DFT results

compound & space group & system & functional & result \\
\hline
Mg2Cd3S5 & I-4m2 & on the lattice of Mg2Cd3Se5 & GGA-PBEsol & elastic tensor component C$_{33}$ 46.79 GPa; elastic tensor component C$_{44}$ 26.13 GPa; isotropic Poisson ratio (VRH) 0.237; polycrystalline longitudinal sound velocity 4.153 km s⁻¹; polycrystalline shear wave velocity 2.439 km s⁻¹; elastic Debye temperature θ$_{D}$ 267.3 K \\
InAlSe$_{2}$ (indium aluminum selenide) & #166 & - & optB88-vdW & elastic tensor component C$_{33}$ 86.56 GPa; elastic tensor component C$_{44}$ 18.88 GPa; isotropic Poisson ratio (VRH) 0.292; polycrystalline longitudinal sound velocity 3.971 km s⁻¹; polycrystalline shear wave velocity 2.151 km s⁻¹; elastic Debye temperature θ$_{D}$ 245.1 K \\
SrH2S2 & P-3m1 & - & rVV10 & elastic tensor component C$_{33}$ 20.94 GPa; elastic tensor component C$_{44}$ 7.63 GPa; isotropic Poisson ratio (VRH) 0.316 \\
LaCoIn6 & P4/mmm & - & HSE & elastic tensor component C$_{33}$ 93.56 GPa; elastic tensor component C$_{44}$ 27.29 GPa; isotropic Poisson ratio (VRH) 0.313; polycrystalline longitudinal sound velocity 3.688 km s⁻¹; polycrystalline shear wave velocity 1.922 km s⁻¹; elastic Debye temperature θ$_{D}$ 221.7 K \\
BaLaTi$_{2}$S$_{5}$ (barium lanthanum titanium sulfide) & #123 & - & r²SCAN & elastic tensor component C$_{33}$ 114.7 GPa; elastic tensor component C$_{44}$ 27.30 GPa; isotropic Poisson ratio (VRH) 0.275; polycrystalline longitudinal sound velocity 5.430 km s⁻¹; polycrystalline shear wave velocity 3.023 km s⁻¹; elastic Debye temperature θ$_{D}$ 356.9 K \\
In$_{3}$Se$_{2}$S & #156 & - & rev-vdW-DF2 & elastic tensor component C$_{33}$ 32.62 GPa; elastic tensor component C$_{44}$ 10.08 GPa; isotropic Poisson ratio (VRH) 0.268 \\
KB$_{2}$AsO$_{6}$ & #148 & - & GGA-PBEsol & elastic tensor component C$_{33}$ 67.81 GPa; elastic tensor component C$_{44}$ 21.69 GPa; isotropic Poisson ratio (VRH) 0.242; polycrystalline longitudinal sound velocity 6.272 km s⁻¹; polycrystalline shear wave velocity 3.657 km s⁻¹; elastic Debye temperature θ$_{D}$ 534.1 K \\
CsGeSbBr$_{6}$ & #149 & - & GGA-PBEsol & elastic tensor component C$_{33}$ 11.82 GPa; elastic tensor component C$_{44}$ 4.97 GPa; isotropic Poisson ratio (VRH) 0.359; polycrystalline longitudinal sound velocity 2.130 km s⁻¹; polycrystalline shear wave velocity 0.999 km s⁻¹; elastic Debye temperature θ$_{D}$ 97.89 K \\
Sc-Pd-Ga compound ScPd$_{2}$Ga$_{4}$ & #166 & - & GGA-PBEsol & elastic tensor component C$_{33}$ 172.9 GPa; elastic tensor component C$_{44}$ 25.75 GPa; isotropic Poisson ratio (VRH) 0.363; polycrystalline longitudinal sound velocity 4.560 km s⁻¹; polycrystalline shear wave velocity 2.114 km s⁻¹; elastic Debye temperature θ$_{D}$ 279.1 K \\
NiS$_{2}$ (nickel disulfide) & #186 & - & HSE06+D3(BJ) & elastic tensor component C$_{33}$ 50.81 GPa; elastic tensor component C$_{44}$ 20.42 GPa; isotropic Poisson ratio (VRH) 0.268 \\
SbSeBr & P63mc & - & r²SCAN+D3(BJ) & elastic tensor component C$_{33}$ 27.66 GPa; elastic tensor component C$_{44}$ 9.01 GPa; isotropic Poisson ratio (VRH) 0.271 \\
Ti$_{3}$Hf$_{3}$GeSi$_{2}$ & #189 & - & r²SCAN & elastic tensor component C$_{33}$ 206.1 GPa; elastic tensor component C$_{44}$ 116.0 GPa; isotropic Poisson ratio (VRH) 0.238; polycrystalline longitudinal sound velocity 5.654 km s⁻¹; polycrystalline shear wave velocity 3.315 km s⁻¹; elastic Debye temperature θ$_{D}$ 423.2 K \\